Computed values

crystal  space group  case  method  remark  calculated Eg [eV]
PtVO4  No. 109  -  HSE06  -  2.08
potassium sulfate  No. 11  without spin polarization  r2SCAN+rVV10  -  5.85
chalcopyrite BeSnAs2  -  -  HSE06  -  1.33
BiScTe3  No. 10  -  HSE06  -  0.91
Mg2Pt3O8  No. 166  -  HSE06  -  3.51
MgB9N  No. 166  -  HSE06  -  2.39
OsAsP  No. 10  -  an optimally tuned hybrid with spin-orbit coupling  -  0.95
Pr2NiMnO6  No. 14  -  r2SCAN+U  4f levels left out  1.88